[r2SCAN] InB4N3P2 [Cm]: density of states within about 0.2 eV of the Fermi level = 0.156 states/eV per atom
[r2SCAN+SOC] HfAuAl [P6_3/mmc], on the lattice of NbAuAl: density of states within about 0.2 eV of the Fermi level = 0.694 states/eV per atom
[r2SCAN] Ca2Rh3Ni [R-3m], +2% uniaxial strain along [1-100], other dimensions held: density of states within about 0.2 eV of the Fermi level = 0.830 states/eV per atom, energy relative to the unstrained cell = 4.222 meV/atom, uniaxial stress, positive in tension = 3.939 GPa
[PBEsol] Hf6CNO [P312], -4.5% uniaxial strain along [1-100]: density of states within about 0.2 eV of the Fermi level = 0.680 states/eV per atom, energy relative to the unstrained cell = 27.03 meV/atom, uniaxial stress, positive in tension = -12.27 GPa